Calculated properties

BaAg2Si2 [I4/mmm], -2% biaxial strain in the (110) plane
functional: HSE06
cell volume per atom: 21 A^3/atom

In5Ga3P8 [R3m]
functional: PBEsol
cell volume per atom: 23 A^3/atom

Cs2K2OCl2 [I4/mmm]
functional: vdW-DF-C09
cell volume per atom: 31 A^3/atom

ZrHfS<sub>3</sub>Te [P3m1, #156]
functional: r2SCAN+rVV10
cell volume per atom: 25 A^3/atom

CuAl<sub>3</sub>Sb<sub>2</sub>Te<sub>2</sub> [P-4m2, #115]
functional: HISS
cell volume per atom: 28 A^3/atom

SrVO<sub>2</sub> [R-3m, #166]
functional: CHGNet 0.3.0 (machine-learned potential)
remark: not the ground state
cell volume per atom: 14 A^3/atom

InAlPAs [P3m1, #156], -3% strain applied along the [1-100] axis
functional: PBEsol
cell volume per atom: 24 A^3/atom

CoPt<sub>8</sub> [I4/mmm, #139], biaxial ε<sub>∥</sub> = +1.5%, (001) plane
functional: HSE06
cell volume per atom: 15 A^3/atom

Ca<sub>2</sub>SnTe<sub>3</sub> [P-3m1, #164]
functional: PBEsol
cell volume per atom: 31 A^3/atom

VMo [P4/nmm, #129]
functional: PBEsol
cell volume per atom: 14 A^3/atom

BaLaZn<sub>4</sub> [P6/mmm, #191]
functional: AM05
cell volume per atom: 24 A^3/atom

Re3N [P-6m2]
functional: vdW-DF3-opt2
cell volume per atom: 12 A^3/atom

HfAs<sub>2</sub>O<sub>6</sub>F<sub>2</sub> [P-3m1, #164]
functional: HSE06+D3
cell volume per atom: 15 A^3/atom

PbSi4O9 [C2]
functional: vdW-DF2
cell volume per atom: 12 A^3/atom

TiTaNbC<sub>3</sub> [P4mm, #99]
functional: AM05
cell volume per atom: 11 A^3/atom

Cd<sub>3</sub>Hg<sub>3</sub>Se<sub>2</sub>Te<sub>4</sub> [Cm, #8], +1.2% strain applied along the [010] axis
functional: Stillinger-Weber (force field)
cell volume per atom: 32 A^3/atom

BaNiPF [P4/nmm]
functional: r²SCAN
cell volume per atom: 19 A^3/atom

SrWF<sub>6</sub> [P312, #149]
functional: PET-MAD-S 1.6 (machine-learned potential)
cell volume per atom: 17 A^3/atom

In<sub>2</sub>GaSb<sub>3</sub> [Cmc2<sub>1</sub>, #36]
functional: PET-MAD-S 1.6 (machine-learned potential)
cell volume per atom: 33 A^3/atom

Mg<sub>3</sub>Zn<sub>2</sub>S<sub>5</sub> [I-4m2, #119]
functional: LDA
cell volume per atom: 21 A^3/atom

CdAg<sub>6</sub>Al [P4/mmm, #123]
functional: rev-vdW-DF2
cell volume per atom: 17 A^3/atom

YAlPAs [P3m1, #156]
functional: WC
cell volume per atom: 27 A^3/atom

NiAl<sub>4</sub>Si [P4/mmm, #123]
functional: AM05
cell volume per atom: 16 A^3/atom

SrCaHf<sub>3</sub>O<sub>8</sub> [Cm, #8]
functional: r²SCAN
cell volume per atom: 15 A^3/atom

Rb<sub>3</sub>YCl<sub>6</sub> [R-3, #148]
functional: HISS
cell volume per atom: 36 A^3/atom

WMoSn [I4/mmm], at 4.5 GPa
functional: AM05
cell volume per atom: 18 A^3/atom

Ga<sub>2</sub>AlNSb<sub>2</sub> [P3m1, #156]
functional: r²SCAN
cell volume per atom: 23 A^3/atom

WV<sub>2</sub>TaC<sub>4</sub> [Pmm2, #25]
functional: PET-OMAD-S (machine-learned potential)
cell volume per atom: 10 A^3/atom

Cu5Pd [R32]
functional: SevenNet-l3i5 (machine-learned potential)
cell volume per atom: 13 A^3/atom

HfIrCoIn [Imm2, #44]
functional: PBEsol
cell volume per atom: 16 A^3/atom

Al<sub>7</sub>As<sub>5</sub>Sb<sub>2</sub> [R3m, #160], at 1.5 GPa
functional: r²SCAN
cell volume per atom: 24 A^3/atom

NbW<sub>3</sub>S<sub>2</sub>Se<sub>6</sub> [P3m1, #156]
functional: LDA
cell volume per atom: 19 A^3/atom